formula	symmetry	system	theory	remark	¹⁴N A-tensor eigenvalue of smallest magnitude [MHz]	¹⁴N HFC principal value Aii (second largest in magnitude) [MHz]	¹⁴N HFC tensor principal value of greatest magnitude [MHz]	core-polarization correction to the ¹⁴N Fermi-contact hyperfine coupling [MHz]
wurtzite AlN	P63mc	C on N's site next to Li on Al's site, charge 0, spin 1/2, about Cs symmetry, nucleus: N with 4 Al at 1.86 to 1.88 Å, 2.79 Å from the atom with the most spin, mean of 2 alike	HSE06	this charge is never the stable one	0.68	0.80	5.44	-1.35
argutite (GeO₂)	-	N-N pair (N_O–N_O), charge 0, spin 1, about C2h symmetry, nucleus: N with 3 Ge at 1.91 to 1.94 Å, part of the defect and with the most spin, mean of 2 alike	HSE06	-	-4.20	-4.45	59.3	-21.6
hexagonal GaN	-	H-Sn pair (Hᵢ–Sn_Ga), charge +1, spin 1/2, about Cs symmetry, nucleus: N with 1 H at 1.03 Å and 3 Ga at 1.97 Å, 2.54 Å from the atom with the most spin	HSE06	this charge is never the stable one	108	108	113	0.49
θ-Al₂O₃	-	N-Hf pair (N_O–Hf_Al), charge -1, spin 1/2, on the Al site with 6 O at a mean 1.93 Å and the O site with 4 Al at a mean 1.93 Å, about Cs symmetry, nucleus: N with 3 Al at 1.80 to 1.95 Å and 1 Hf at 2.02 Å, part of the defect, 2.02 Å from the atom with the most spin	HSE06	-	0.28	0.60	1.25	0.33
beta-N₄Si₃	-	Si-site Cd (Cd_Si), charge 0, spin 1, about Cs symmetry, nucleus: N with 2 Si at 1.64 to 1.66 Å and 1 Cd at 2.03 Å, 3.41 Å from the atom with the most spin, mean of 2 alike	HSE06	-	-0.01	0.21	4.01	-1.33
sinoite (N₂OSi₂)	-	N-B pair (N_O–B_Si), charge +1, spin 1/2, about C1 symmetry, nucleus: N with 1 N at 1.53 Å and 3 Si at 1.77 to 1.83 Å, 1.53 Å from the atom with the most spin	HSE06	-	5.09	-5.47	-6.77	-2.18
hexagonal BN	-	vacancy-Si pair (V_N–Si_B), at the measured lattice, charge -1, spin 1/2, about C2 symmetry, nucleus: N with 2 B at 1.42 to 1.43 Å and 1 Si at 1.86 Å, 1.86 Å from the atom with the most spin, mean of 2 alike	HSE06	-	6.26	6.40	9.40	-0.64